First-principles data

r2SCAN+rVV10 gives Ba2US6 in P4_2/nmc a net magnetic moment μ of 0.2 μB per atom.
r2SCAN+SOC gives Na2ZrMo3O12 in C2/c a valence-band spin-splitting energy of 0.00 meV, a valence-band spin-splitting coefficient α of 0.00 eV Å, an energy separation of the spin-split conduction bands of 0.00 meV and a linear spin-splitting coefficient of the conduction band of 0.00 eV Å.
r2SCAN+U gives Ba2Cu(AsO4)2 in P-1 a mean Ba Bader volume of 23.7 Å3, a mean Cu Bader volume of 10.8 Å3, a mean As Bader volume of 7.8 Å3 and a mean O Bader volume of 15.6 Å3.
r2SCAN+U gives Tl4Ni7(PO4)6 in Cm a bulk elastic modulus of 100 GPa.